Computed values

crystal & space group & system & theory & result \\
\hline
Ge3Te4 (01-18) surface & R-3m & - & r2SCAN+rVV10 & work function φ 4.6 eV \\
ScNi4As2 (111) surface & P42/mnm & non-spin-polarized & r2SCAN meta-GGA & surface energy σ 1.6 J m-2 \\